Calculated properties

| Compound | Symmetry | Theory | Result |
|---|---|---|---|
| trigonal Pb2Cd3SnS6 | P3m1 | r2SCAN | mean atomic volume 22.9 Å³ per atom |
| NbW4Cr5 | P4/mmm | PET-OMat-S (machine-learned potential) | bulk elastic modulus 253 GPa |